Crystal & Space group & Method & Result \\
\hline
Na$_6$H$_5$Cl & C2/m, No. 12 & r2SCAN & hole effective mass along a direction 10° from [10−1] 2.1 m_0; m$_h$* along b 2.2 m_0; hole effective mass along a direction 10° from [101] 3.1 m_0 \\
Ca$_2$Ni$_3$PtP$_4$ & P-4m2, No. 115 & r2SCAN & unscreened Drude plasma energy 3.75 eV; smallest principal value of unscreened ħω_p 3.10 eV; ħω of the lowest plasmon 18.35 eV; plasmonic figure of merit −ε′/ε″ at 633 nm 0.44; percentage of solar radiation absorbed by an opaque slab 43 %; visible light transmittance of a 10 nm film 38 % \\
Co$_2$(TeO$_3$)F$_2$ & Pnma, No. 62 & r²SCAN+U & pressure coefficient of the band gap dE_g/dP -24.8 meV/GPa; theoretical hydrostatic deformation potential of the gap (dE_g/dlnV) 1.99 eV; theoretical slope of the minimum direct gap vs. ln(V/V$_0$) 1.72 eV; d(log moment)/d(log volume) 0.04; bulk modulus −V(∂P/∂V) 80.2 GPa \\
Ca$_6$Sn$_2$NH & Fm-3m, No. 225 & HSE06 & theoretical direct gap E$_g$^dir 0.99 eV; theoretical band gap in the presence of spin-orbit coupling 0.90 eV; theoretical E$_g$^dir (with SOC) 0.90 eV \\